DFT results

With TASK, we obtain for near-interface H interstitial in the o-HfO2(100)/a-SiO2 stack (at a depth of 3.5 Å inside orthorhombic HfO2 measured from interface 1, with 1 O bond(s) in the +1 charge state and 3 Hf bond(s) in the -1 charge state) (remark: one site in one model; the same calculation in HSE06 missed its lab check) a (+1/-1) charge transition level above the VBM of orthorhombic HfO2 of 3.50 eV.